Computed values

PBEsol+DMFT gives the (1 1 0) surface plane of chromium tantalum carbide CrTaC$_2$ (P4/mmm, tetragonal) (4.3 Å film) a largest screened d-shell local moment in the paramagnetic phase of 0.603 μB, a maximum short-time (τ = 0) d-shell moment of 2.048 μB and a m*/m$_{band}$ of 1.433.
SOGGA gives the radium magnesium fluoride Ra$_2$MgF$_6$ (I4/mmm, tetragonal) a mean high-frequency relative permittivity of 2.577, a mean long-wavelength refractive index of 1.605 and a Δn (n$_e$ − n$_o$) of -0.009.
LDA predicts that the point defect Te$_{\mathrm{Ta}}$ in ferroelectric LiTaO$_3$ (R3c, rhombohedral) (25% Te) (remark: doubtful) has a net μ$_{spin}$ per cell of 0.335 μB and a largest single-site spin moment (m$_{max}$) of 0.040 μB.
HSE06 predicts that a neutral P vacancy in AgHgPS4 (Pc) (28-atom cell, from the pure elements) (remark: doubtful: it includes the strain energy of another functional's geometry) has a ΔE$_f$ of 3.81 eV.
EAM (force field) gives the (11-20) surface of Cu7Al (R-3m) (6.4 Å film) a γ$_{surf}$ of 1.64 J/m².
r2SCAN+SOC predicts that intermetallic Au$_5$Zn$_2$ (C2/c, monoclinic) has an electronic DOS in a window of about ±0.4 eV centered on the Fermi energy of 0.254 states/eV per atom.
PBEsol predicts that the point defect Cd$_{\mathrm{Au}}$ in intermetallic SrAu$_2$Ga (P6$_3$/mmc, hexagonal) (1 in 16) has an energy of substitution of 0.52 eV.
r2SCAN+SOC gives the point defect Si$_{\mathrm{In}}$ (site 3 of 3) in In$_3$Ga$_3$P$_2$Sb$_4$ (Cm, monoclinic) (1 in 9) an electronic DOS in a window of about ±0.4 eV centered on the Fermi energy of 0.122 states/eV per atom.
r2SCAN+D3(BJ) predicts that intermetallic NbMo$_8$(1 1 0) surface (I4/mmm, tetragonal) (13.3 Å film) has an electronic DOS in a window of about ±0.2 eV centered on the Fermi energy of 0.683 states/eV per atom.
r2SCAN+rVV10 predicts that InBSb2 (P3m1) has an electronic DOS in a window of about ±0.4 eV centered on the Fermi energy of 0.223 states/eV per atom.
PET-OMat-S (machine-learned potential) gives intermetallic CaPdBi (F-43m, cubic) a cell volume per atom of 26.4 Å3/atom.
PET-MAD-S 1.6 (machine-learned potential) gives the (10-10) surface plane of scandium hafnium nitride Sc$_2$Hf$_3$N$_4$ (P-3m1, trigonal) (5.5 Å film) a γ$_{surf}$ of 2.83 J/m².
HSEsol+SOC gives a 2D sheet of Bi$_2$Sb$_2$S$_3$Te$_3$ (Pm, monoclinic) (1 layer) a CBM effective mass of 0.18 m_e.
HSE06 predicts that the point defect In$_{\mathrm{Ge}}$ (site 3 of 7) in Sn$_7$Ge$_7$Si$_2$ (P3m1, trigonal) (1 in 21) has a theoretical ε(lowest unoccupied) − ε(highest occupied) of 0.000 eV.
rev-vdW-DF2 gives the point defect Pt$_{\mathrm{Pd}}^{×}$ (next to 2 Mg, 8 Pd and 2 Pt) in intermetallic Mg$_2$Pt$_3$Pd$_8$ (P-1, triclinic) (26-atom cell, from the pure elements) (remark: doubtful: it includes the strain energy of another functional's geometry) a ΔE$_f$ of 0.01 eV.
r2SCAN+D4 gives BaBePH(11-20) surface (P3m1, trigonal) (9.9 Å film) an ionization potential (IP) of 3.68 eV.
PBEsol predicts that the point defect Si$_{\mathrm{Ge}}$ in iridium germanide IrGe$_2$ (Fm-3m, cubic) (1 in 16) has an energy of substitution of -0.37 eV.
PBEsol predicts that TiCoAl (I4mm) has an elastic stiffness constant C$_{13}$ of 127.1 GPa, an elastic stiffness constant C$_{33}$ of 196.1 GPa, an elastic stiffness constant C$_{44}$ of 99.00 GPa, a Poisson's ratio (Hill) of 0.291, a longitudinal wave velocity of the polycrystalline aggregate of 6.768 km/s and a transverse wave speed c$_T$ in a polycrystalline solid of 3.677 km/s.
r2SCAN+SOC predicts that Zr$_3$GeN (Cmcm, orthorhombic) has an electronic DOS in a window of about ±0.4 eV centered on the Fermi energy of 0.427 states/eV per atom.
LDA predicts that the silver scandium aluminum oxide Ag$_3$ScAl$_2$O$_6$ (C2/m, monoclinic) has a mixing enthalpy with respect to R-3m AgAlO$_2$ and R-3m AgScO$_2$ of 24.86 meV/atom.
HSE12 gives the point defect Cd$_{\mathrm{Li}}$ in potassium lithium antimonide K$_5$LiSb$_2$ (R-3m, rhombohedral) (1 in 4) a theoretical maximum gap around the Fermi energy of 0.913 eV and a largest single-site spin moment (m$_{max}$) of 0.029 μB.
MS1 predicts that the palladium gold indium antimonide Pd$_3$Au$_3$InSb (Pm, monoclinic) has an electronic DOS in a window of about ±0.4 eV centered on the Fermi energy of 0.414 states/eV per atom and a mixing enthalpy with respect to P-6m2 Pd$_6$InSb and P-6m2 Au$_6$InSb of -33.75 meV/atom.
r2SCAN+rVV10 predicts that the point defect V$_{\mathrm{P}}^{×}$ (site 1 of 5) in B$_6$P$_5$As (Cm, monoclinic) (24-atom cell) (remark: doubtful: the cell, or its vacuum, may be too small for this result) has a theoretical maximum gap around the Fermi energy of 1.093 eV and a theoretical ε(lowest unoccupied) − ε(highest occupied) of 1.093 eV.
LDA predicts that Li substituting for In (site 1 of 2) in γ-InSe (R3m) (12.5% Li) has a theoretical ε(lowest unoccupied) − ε(highest occupied) of 0.182 eV.